Calculated properties

gaseous Ag(PH3)⁻, singlet, in loosely held pieces, anion of: (phosphine)silver / ωB97X-D3(BJ) / silver–phosphorus distance 4.214 angstrom